compound  space group  system  theory  remark  result
kappa-Co3AlC  Pm-3m  -  HSE06  -  V/N 9.8 A^3/atom
KCuO  #63  -  PBEsol  -  min. optical phonon freq. at Γ (imag. as negative) 35.09 cm^-1
Zr2NbMo5  C2/m  -  PBEsol  -  ρ(300 K) 10.2 μΩ·cm
Sr8CoIrAu2  #139  -  PBEsol  doubtful  DOS spin polarization near EF -31.09 %; maximum spin magnetic moment on a single atom 0.445 Bohr magnetons
cesium calcium chloride  #127  -  PBEsol  -  formation energy -2.36 eV/atom
Li3UO4  #139  +3% strain along [100], no Poisson relaxation  r2SCAN  -  maximum spin magnetic moment on a single atom 0.822 Bohr magnetons; strain energy 6.210 meV atom⁻¹; longitudinal stress in uniaxial tension (+) or compression (−) 5.997 GPa
Zr2Nb2SnGe  Cmcm  -  rVV10  doubtful: it includes the strain energy of another functional's geometry  formation energy -0.42 eV/atom
AgAuAl2O4  #187  -  PBEsol  -  static refractive index n(0) averaged over directions 2.712
Sr2SbCl  #166  -  BEEF-vdW  -  hole effective mass mh* harmonically averaged over directions 0.542 mₑ; modulus of rigidity (Hill average) 11.44 GPa; isotropic Young's modulus in the Voigt–Reuss–Hill (VRH) scheme 29.21 GPa; elastic modulus C11 44.64 GPa; elastic modulus C12 17.91 GPa
FeBi2  #140  -  HSE06  -  average DOS within approximately ±0.2 eV of the Fermi level 0.454 states/eV per atom; DOS spin polarization near EF -5.19 %; maximum spin magnetic moment on a single atom 3.359 Bohr magnetons
Ca4PCl5  C2/m  -  PBEsol  -  bulk modulus 23 GPa
ordered ZnS0.2Te0.8  #160  -  r2SCAN-L  -  electron effective mass m* 0.15 mₑ